Calculated properties

Within DFT-PBEsol, Pt$_{3}$Si$_{2}$ in R-3m, #166 (at the lattice parameters of Co$_{3}$Si$_{2}$) is found to have a lowest zone-center optical phonon frequency (negative if imaginary) of -158.0 cm^-1.